SiHCl3 adsorbed on Si-terminated Mo3Si(110) precovered with 3.7 N(CH3)2 per nm², 1.35 nm² cell by rev-vdW-DF2 (remark: the search may have missed a lower arrangement of the layer) → Cl–Si bond distance in the adsorbate 2.05 Å, Si–H bond distance in the adsorbate 1.48 Å
amorphous indium-gallium oxide (1:5 In:Ga), Ga atom (with a share of the trapped electrons; neighbours O at 1.89, 1.89 and 1.93 Å; H at 2.02 Å; nearest metal In at 2.70 Å; 1.59 Å from the defect) at an O vacancy holding one H (charge -1; as H on metal; the missing O was bonded to 1 In and 2 Ga; nearest metals Ga at 1.6 Å, Ga at 2.0 Å, In at 2.2 Å, Ga at 3.3 Å and Ga at 3.3 Å) by HSE06 ΔSCF on r2SCAN geometries (remark: not checked against measurements; a learned potential made the glass; metals trap two of the electrons, and in HSE06 such forms are almost never as stable as charge +1; without the cell's charged background, about 0.2 eV higher per unit of positive charge) → XPS chemical shift ΔEb of the Ga 2p level relative to its mean in the defect-free film -0.25 eV
W (space group Pm-3n), Cl bound to a monovacancy, energetically preferred W site, 8 W in the coordination shell of Cl by PBEsol on rescaled r2SCAN geometries (remark: not checked against measurements) → binding energy Eb between the vacancy and the Cl interstitial (zero-point vibrations omitted, positive if binding is favourable) 5.53 eV, zero-point-corrected vacancy binding energy E_bind of interstitial Cl (ZPE from r2SCAN, positive when binding is favorable) 5.57 eV
(01-12) facet of InF₃, ligand transfer F* + SiCl4 → Cl* + SiFCl3, which hands Cl to a top In atom (originally bonded to 6 F; already with 2 Cl in place of as many F), 1.17 nm² surface cell by RPBE//r2SCAN+rVV10 (remark: r2SCAN+rVV10 missed its lab check on barriers; a higher saddle may lie on the way; the saddle covers only a later part of the step) → activation energy Ea, referenced to the adsorbed state 1.52 eV, ETS − E_separated reactants 2.18 eV, overall activation barrier including product desorption (maximum energy increase from any state to a subsequent one) 2.18 eV
rutile TiO₂, Co at the Ti position (CoTi), charge 0, spin 1/2, about C1 symmetry, nucleus: O with 3 Ti at 1.92 to 2.01 Å, 4.05 Å from the atom with the most spin by PBEsol on HSE06 geometries (remark: a lower, rearranged state exists) → isotropic ¹⁷O HFCC -0.29 MHz, ¹⁷O anisotropic HFCC A_aniso (A∥ = A_iso + 2A_aniso) -0.83 MHz, net unpaired spin inside the atomic Voronoi polyhedron 0.005 electrons
the reaction Zr(C2H4)Br3* → ZrBr3* + C2H4* on Al-terminated D023-ZrAl3(110) by optB88-vdW//rev-vdW-DF2 (remark: the same calculation in rev-vdW-DF2 missed its lab check) → barrier height from the adsorbed reactant to the transition state 0.82 eV
clean (-111)-oriented monoclinic ZrO₂ surface, Cl atom (bonded to Si, and to Zr of the surface) of intact adsorbed SiH2Cl2, adsorbed at an areal density of 0.75/nm² by HSE06 ΔSCF on r2SCAN+rVV10 geometries (remark: its lab check passed, but had no case like this; at best metastable, as a reacted form is lower) → Cl 2p3/2 BE (vs. E_vac of the adsorbate-free surface, one-point calibration to experiment) 204.44 eV
H-covered Si(100)-p(2×1) with all dimers doubly occupied (one H per dimer Si), C atom (in C7H9Mn; bonded to H, 2 C and Mn; one of 4 alike) of the adsorbed product of the step Si-H* + Mn(EtCp)2 → Si-Mn(EtCp)* + EtCpH, adsorbed at an areal density of 0.85/nm² by r2SCAN on r2SCAN+rVV10 geometries (remark: the product may have lower forms) → Bader charge on C in the ground state -0.28 e, net Bader charge of the core-ionized carbon atom, core-hole charge included -1.29 e, Bader electrons gained by the adsorbate upon core-hole creation (overestimates the charge transfer) 0.27, highest minus lowest initial-state C 1s core-level shift (CLS) among like atoms 0.14 eV